Computed values

Within r2SCAN, Ca3Pa2PuP6 (C2/m) is found to have an electrons per atom (filled shells, P 3p) of 4.0 and a band centre from the Fermi level (filled shells, P 3p) of -2.64 eV.